DFT results

| formula | space group | functional | result |
|---|---|---|---|
| C₁₂H₁₄N₂O₂S₂ | P1̄ | r2SCAN+rVV10 | electron effective mass at 6° from [111] 5.4 m₀; electron effective mass at 5° from [11̄0] 37 m₀ |
| CsPrGeI6 | P312 | r2SCAN+rVV10 | electron mass m* in the basal (ab) plane 1.8 m₀; electron effective mass along the c axis 6.3 m₀ |
| CsErZnTe₃ | Cmcm | r2SCAN+rVV10 | conduction-band effective mass along a 0.20 m₀; electron effective mass along the c axis 1.1 m₀; electron effective mass along [010] 7.0 m₀ |
| Ag₃NbS₄ | Pmn2₁ | r2SCAN meta-GGA | electron effective mass along the c axis 1.2 m₀; electron effective mass along [010] 1.9 m₀; conduction-band effective mass along a 4.2 m₀ |
| RbLi₇Si₂O₈ | C2/m | r2SCAN meta-GGA | electron m* at 13° relative to the a–b plane normal 0.56 m₀; electron effective mass m_e* at 13° from a 0.58 m₀; electron effective mass along [010] 0.60 m₀ |
| SrCeVO₄ | I4mm | r2SCAN+U | electron mass m* in the basal (ab) plane 0.56 m₀ |
| RaHf(PO₄)₂ | C2/m | r2SCAN meta-GGA | electron effective mass along [010] 0.76 m₀; electron m* at 15° relative to the a–b plane normal 0.93 m₀; electron effective mass m_e* at 15° from a 1.6 m₀ |
| Sr₂CrSbO₆ | P2₁/c | r2SCAN+U | electron m* at 7° relative to the a–b plane normal 0.69 m₀; electron effective mass along [010] 0.76 m₀; electron effective mass m_e* at 7° from a 0.77 m₀ |
| CsCrI₃ | Pbcn | r2SCAN+U+rVV10 | electron effective mass along [010] 2.4 m₀; conduction-band effective mass along a 5.2 m₀ |
| RbLaCdS₃ | Cmcm | r2SCAN+rVV10 | conduction-band effective mass along a 0.29 m₀; electron effective mass along the c axis 0.34 m₀; electron effective mass along [010] 0.52 m₀ |
| Li2Mg3Si2 | R3m | r2SCAN meta-GGA | electron mass m* in the basal (ab) plane 0.29 m₀; electron effective mass along the c axis 0.38 m₀ |
| Bi₂ZnO₄ | P4₂/mbc | r2SCAN meta-GGA | electron mass m* in the basal (ab) plane 2.0 m₀; electron effective mass along the c axis 1.5 m₀ |